Simulation summary

formula	system	functional	remark	result
adsorbed MoO<sub>2</sub>(NH<sub>2</sub>)Cl on β-phase Mo<sub>2</sub>N(001) with a mixed Mo–N termination	-	optB88-vdW//rev-vdW-DF2	the same calculation in rev-vdW-DF2 missed its lab check	ΔE<sub>form</sub>, energy zero set by solid Mo and HCl, NH<sub>3</sub>, H<sub>2</sub>O and H<sub>2</sub> gases -5.83 eV
interstitial fluorine in amorphous Ga<sub>2</sub>O<sub>3</sub>	at a site where it rests at charge -1 as a fluoride ion, with F bonded to Ga at 1.95 Å, Ga at 2.00 Å, Fermi level at the conduction band minimum, against ½F2	r2SCAN	a learned potential made the glass; not checked against measurements; one site in one model; includes a lasting rearrangement of the glass	ΔE<sub>f</sub> (charge -1) -3.48 eV
SiI<sub>2</sub>OC(CH<sub>3</sub>)(CHC(CH<sub>3</sub>)(O)) adsorbed at the Ni/Si-terminated (111) face of NiSi	-	r²SCAN+rVV10//rev-vdW-DF2	the same calculation in rev-vdW-DF2 missed its lab check; some starts fell apart, so it may be short-lived	formation energy relative to CH<sub>4</sub>(g), H<sub>2</sub>O(g), SiH<sub>4</sub>(g), HI(g) and H<sub>2</sub>(g) 0.80 eV
Ru(10-15) slab carrying adsorbed Ru(cyclo[C(CH<sub>2</sub>CH<sub>3</sub>)CCHCHCH])	-	r²SCAN+rVV10//rev-vdW-DF2	the same calculation in rev-vdW-DF2 missed its lab check	formation energy (reference species: Ru(s), CH<sub>4</sub>(g), H<sub>2</sub>(g)) 5.69 eV
BH<sub>2</sub> adsorbed on Rh(111) with an B precoverage of 23.8 nm⁻²	1.01 nm² cell	optB88-vdW//rev-vdW-DF2	the same calculation in rev-vdW-DF2 missed its lab check on clean surfaces; the surface itself rearranges; the layer rearranges into a lower form than its reference; an adsorbed state may be short-lived; the layer has a lower arrangement that the search missed	E<sub>form</sub> using BH<sub>3</sub> gas and H<sub>2</sub> gas as references -1.24 eV; shift in adsorption energy vs. the clean surface (positive if weaker) 0.87 eV
CH<sub>3</sub>CH<sub>2</sub>CH<sub>2</sub>CH adsorbed on the (111) facet of CoSi<sub>2</sub> with Si as the terminating layer	-	r²SCAN+rVV10//rev-vdW-DF2	the same calculation in rev-vdW-DF2 missed its lab check	E<sub>form</sub> using CH<sub>4</sub> gas and H<sub>2</sub> gas as references 2.69 eV
Mo(CO)4 adsorbed on Mo(111)	-	r²SCAN+rVV10//rev-vdW-DF2	the same calculation in rev-vdW-DF2 missed its lab check	ΔE<sub>form</sub> (ref. Mo(s), CH<sub>4</sub>(g), H<sub>2</sub>O(g), H<sub>2</sub>(g)) 4.16 eV
an O vacancy near the interface of amorphous Al2O3 on amorphous SiO2	5.9 Å into the amorphous SiO2 from interface 2, at a site bonded to 2 Si, Fermi level at the VBM of amorphous Al2O3, against O2 molecules	HSE06	one site in one model; not converged with the cell's size; not checked against measurements	ΔE<sub>f</sub>, charge state +2 1.49 eV; ΔE<sub>f</sub>, charge state +1 4.43 eV
CH<sub>2</sub>CHCHCH<sub>2</sub>O on Ir(211)	-	r²SCAN+rVV10//rev-vdW-DF2	the same calculation in rev-vdW-DF2 missed its lab check	ΔE<sub>f</sub> (vs. CH<sub>4</sub>(g), H<sub>2</sub>O(g), H<sub>2</sub>(g)) 2.18 eV
interstitial H in the SiO<sub>2</sub>/Si(110) interface region	5.2 Å into the amorphous SiO2 from interface 2, bonded to 1 O at charge +1, bonded to 1 Si at charge -1, Fermi level at the VBM of Si, against H2 molecules	HISS	one site in one model; a lower state of another sort isn't counted; not checked against measurements	ΔE<sub>f</sub>, charge state 0 2.36 eV
H interstitial near the interface between HfO<sub>2</sub>/SiO<sub>2</sub> and Si<sub>0.75</sub>Ge<sub>0.25</sub>(001) strained to Si	0.7 Å into the amorphous SiO2 from interface 4, the lower (001) face of Si0.75Ge0.25 against SiO2, bonded to 1 O at charge +1, bonded to 1 Si at charge -1, Fermi level at the VBM of Si0.75Ge0.25, against H2 molecules	HISS	one site in one model; its depth differs with its charge; not checked against measurements	ΔE<sub>f</sub>, charge state +1 0.03 eV
Si vacancy close to the interface of a Si<sub>0.75</sub>Ge<sub>0.25</sub> epilayer pseudomorphically strained to Si(001)	3.4 Å into the Si from interface 1, at a site bonded to 4 Si, Fermi level at the VBM of Si0.75Ge0.25, against Si	HSE06	one site in one model; a nearby site is lower; a lower state of another sort isn't counted; not checked against measurements	ΔE<sub>f</sub>, charge state 0 4.24 eV
fluorine substituting for oxygen in amorphous indium gallium oxide with In:Ga = 2:1	at an O site originally bonded to Ga at 1.85 Å, Ga at 1.87 Å, In at 2.30 Å, Fermi level at the conduction band minimum, against ½F2 and ½O2	DD-PBE0	a learned potential made the glass; not checked against measurements; one site in one model; may include the glass's own relaxation	ΔE<sub>f</sub> (charge +1) -0.80 eV; ΔE<sub>f</sub> (charge -1) 1.11 eV
CH<sub>2</sub>C(CH)CH<sub>2</sub> adsorbate on the Al/Ir-terminated IrAl(110) facet	-	RPBE//rev-vdW-DF2	the same calculation in rev-vdW-DF2 missed its lab check	E<sub>form</sub> using CH<sub>4</sub> gas and H<sub>2</sub> gas as references 5.57 eV
oxygen vacancy (V_O) close to the interface between amorphous SiO<sub>2</sub> and amorphous InGaZnO<sub>4</sub>	4.1 Å into the amorphous SiO2 from interface 1, at a site bonded to 2 Si, Fermi level at the VBM of amorphous InGaZnO4, against O2 molecules	HISS	one site in one model; not converged with the cell's size; not checked against measurements	ΔE<sub>f</sub>, charge state +2 -1.17 eV; ΔE<sub>f</sub>, charge state +1 2.63 eV
nitrogen substituting for oxygen in amorphous indium zinc oxide with In:Zn = 2:1	at an O site originally bonded to In at 2.05 Å, In at 2.10 Å, In at 2.20 Å, In at 2.34 Å, Fermi level at the conduction band minimum, against ½N2 and ½O2	DD-PBE0	a learned potential made the glass; not checked against measurements, and a related check on crystals missed; a single hole may be bound too weakly; one site in one model	ΔE<sub>f</sub> (charge 0) 5.17 eV
SiHBr adsorbed on W(110)	-	RPBE//rev-vdW-DF2	the same calculation in rev-vdW-DF2 missed its lab check	ΔE<sub>f</sub> (vs. SiH<sub>4</sub>(g), HBr(g), H<sub>2</sub>(g)) -2.36 eV
surface-bound CH on PtSi (011) in the b < a < c axis setting, Si-terminated	-	rev-vdW-DF2	this method missed its lab check; the surface itself rearranges	E<sub>form</sub> using CH<sub>4</sub> gas and H<sub>2</sub> gas as references 2.04 eV
TaHCp adsorbed on N-terminated ε-TaN(10-11)	-	rev-vdW-DF2	this method missed its lab check	formation energy (reference species: Ta(s), CH<sub>4</sub>(g), H<sub>2</sub>(g)) 3.05 eV
O at an interstitial site in amorphous In-Ga oxide (In:Ga = 1:1 at. ratio)	at a site where it rests at charge 0 as a peroxide ion, with O bonded to Ga at 1.93 Å, and O bonded to Ga at 1.87 Å, Ga at 1.91 Å, Fermi level at the conduction band minimum, against ½O2	DD-PBE0	a learned potential made the glass; not checked against measurements, and a related check on crystals missed; a single hole may be bound too weakly; one site in one model	ΔE<sub>f</sub> (charge -1) 0.17 eV
F on O's site in amorphous InGaZnO4 of low density (4.75 g/cm³)	mean over sites, Fermi level at the conduction band minimum, against ½F2 and ½O2	HSE06 (relaxed in HSE06)	a learned potential made the glass; not checked against measurements	ΔE<sub>f</sub> (charge +1) -0.55 eV
N on O's site in amorphous In-Ga-Zn oxide (In:Ga:Zn = 2:1:1)	mean over sites, Fermi level at the conduction band minimum, against ½N2 and ½O2	HISS	a learned potential made the glass; not checked against measurements, and a related check on crystals missed; a single hole may be bound too weakly	ΔE<sub>f</sub> (charge 0) 4.91 eV
adsorbed SiCl<sub>2</sub>SiCl<sub>3</sub> on the Si termination of C49-TiSi<sub>2</sub>(021) (indexed with a < c < b)	-	r²SCAN+rVV10//rev-vdW-DF2	the same calculation in rev-vdW-DF2 missed its lab check	ΔE<sub>f</sub> (vs. HCl(g), SiH<sub>4</sub>(g), H<sub>2</sub>(g)) -5.12 eV
nitrogen-on-oxygen substitutional defect in amorphous indium-gallium-zinc oxide (In:Ga:Zn molar ratio of 3:2:1)	at an O site originally bonded to Ga at 1.98 Å, Ga at 2.11 Å, In at 2.12 Å, In at 2.19 Å, Fermi level at the conduction band minimum, against ½N2 and ½O2	HSE06 (relaxed in HSE06)	a learned potential made the glass; not checked against measurements, and a related check on crystals missed; one site in one model	ΔE<sub>f</sub> (charge +1) 5.98 eV; ΔE<sub>f</sub> (charge 0) 4.84 eV; ΔE<sub>f</sub> (charge -1) 3.76 eV
molecular N<sub>2</sub> trapped interstitially in an amorphous In/Ga/Zn oxide, In:Ga:Zn = 1:2:1	at a site beside a void where it rests at charge 0 as an N2 molecule, with N bonded to no metal, and N bonded to no metal, Fermi level at the conduction band minimum, against N2 gas	HSE06	a learned potential made the glass; not checked against measurements; without dispersion; one site in one model	ΔE<sub>f</sub> (charge 0) 0.85 eV
interstitial O in the Si<sub>4</sub>O<sub>5</sub>N<sub>2</sub>/Si(001) interface region	5.0 Å into the amorphous Si4O5N2 from interface 2, bonded to 1 N + 1 Si at charge 0, bonded to 2 Si at charge -2, Fermi level at the VBM of Si, against O2 molecules	HISS	one site in one model; not converged with the cell's size; its depth differs with its charge; not checked against measurements	ΔE<sub>f</sub>, charge state -1 0.93 eV
surface-bound CH<sub>3</sub>CO on IrSi (011) in the b < a < c axis setting, Si-terminated	-	r²SCAN+rVV10//rev-vdW-DF2	the same calculation in rev-vdW-DF2 missed its lab check	ΔE<sub>f</sub> (vs. CH<sub>4</sub>(g), H<sub>2</sub>O(g), H<sub>2</sub>(g)) 1.19 eV
O vacancy close to the GaN(0001)/Al<sub>2</sub>O<sub>3</sub> interface	3.6 Å into the amorphous Al2O3 from interface 1, the Ga face, (0001), of GaN against Al2O3, at a site bonded to 3 Al, Fermi level at the VBM of GaN, against O2 molecules	HSE06	one site in one model; not checked against measurements	ΔE<sub>f</sub>, charge state +1 3.62 eV; ΔE<sub>f</sub>, charge state 0 6.21 eV
CH3N(CH)CH2 adsorbed on Ni(111)	-	optB88-vdW//rev-vdW-DF2	the same calculation in rev-vdW-DF2 missed its lab check	ΔE<sub>f</sub> (vs. CH<sub>4</sub>(g), NH<sub>3</sub>(g), H<sub>2</sub>(g)) 2.98 eV
single hydrogen atom at an oxygen vacancy site in amorphous In-Ga-Zn oxide, cation ratio In:Ga:Zn = 3:1:1	mean over sites, Fermi level at the conduction band minimum, against ½O2 and ½H2	r2SCAN	a learned potential made the glass; not checked against measurements; some of its traps are shallow in r2SCAN, and may ionise in a larger cell	ΔE<sub>f</sub> (charge -1) 5.13 eV
fluorine interstitial defect in amorphous In-Ga-Zn oxide of metal composition In:Ga:Zn = 10:1:1	at a site where it rests at charge -1 as a fluoride ion, with F bonded to In at 2.03 Å, In at 2.08 Å, Fermi level at the conduction band minimum, against ½F2	HISS	a learned potential made the glass; not checked against measurements; one site in one model	ΔE<sub>f</sub> (charge -1) -3.46 eV
fluorine substituting for oxygen in amorphous indium zinc oxide with In:Zn = 5:1	at an O site originally bonded to Zn at 1.93 Å, In at 2.10 Å, In at 2.14 Å, Fermi level at the conduction band minimum, against ½F2 and ½O2	HSE06	a learned potential made the glass; not checked against measurements; one site in one model	ΔE<sub>f</sub> (charge +1) -2.12 eV